First-principles data

PBEsol run on KCN [Cc], (010) surface, 10.9 Å film finished: conduction band minimum below the vacuum level = 0.9 eV
r²SCAN run on B2 Ba3 Rh7 [#12], neutral Ba vacancy defect (20-fold site), 36-atom supercell, referenced to the pure elements finished: defect formation enthalpy ΔHf = 2.4 eV
MS-B86bl run on La2 Mg1 Y1 (110) [#99], film 7.8 angstroms in thickness finished: work function = 2.9 eV
r2SCAN+D3(BJ) run on In2SeS [P63mc], sheet, 2 layers finished: energy of cleavage = 0.3 J m-2
HSE06 run on In2SnBr2I2 [C2/m], (010) surface, 10.8 Å film finished: average nearest-neighbor distance ⟨dNN⟩ = 3.012 angstrom, film thickness t from the outermost nuclear positions = 9.223 angstrom, shortest nearest-neighbor distance = 2.730 angstrom
PBEsol run on Ca1 Y1 Zn4 (100) [#71], film 8.8 angstroms in thickness finished: work function = 3.7 eV
LDA run on B1 Rh6 Ti2 [#225], Zr atom occupying a Ti lattice site, substituted fraction x = 1/8 (remark: doubtful: it includes the strain energy of another functional's geometry) finished: energy of substitution = -0.6 eV
MS0 run on Mn3 Ti2 W1 [#123] (remark: doubtful: it includes the strain energy of another functional's geometry) finished: ΔHf = -0.3 eV per atom
LDA run on cubic Laves phase TaCr2 finished: N(E) within ~0.4 eV of EF = 1.060 states/eV per atom
HSE06 run on Cd4 Mg1 Se5 (010) [#8], film 6.4 angstroms in thickness finished: average nearest-neighbor distance ⟨dNN⟩ = 2.581 angstrom, film thickness t from the outermost nuclear positions = 4.646 angstrom, shortest nearest-neighbor distance = 2.510 angstrom
PBEsol run on Cu1 Rh1 V6 [#200], neutral Rh vacancy defect, 32-atom supercell, referenced to the pure elements finished: defect formation enthalpy ΔHf = 4.5 eV
PBEsol run on Mo1 Ta3 W3 [#8], Re atom occupying a W lattice site (site 1 of 3), substituted fraction x = 1/12 finished: N(E) within ~0.4 eV of EF = 0.585 states/eV per atom
r²SCAN run on Ag1 Ca2 Sc1 Te4 [#10] finished: a = 7.521 angstrom, b lattice parameter = 4.369 angstrom, length of lattice vector c = 7.644 angstrom
r2SCAN+D3(BJ) run on Ge2 Pd1 Pt5 Si1 [#8], neutral Pt vacancy defect (site 1 of 3), 27-atom supercell, referenced to the pure elements (remark: doubtful: it includes the strain energy of another functional's geometry) finished: defect formation enthalpy ΔHf = 0.6 eV
r²SCAN run on Si1 Ta1 W1 [#62], Nb atom occupying a Ta lattice site, substituted fraction x = 1/8 finished: N(E) within ~0.4 eV of EF = 0.565 states/eV per atom
r²SCAN run on Al1 Au1 [#129] finished: atomic volume = 17 Å^3/atom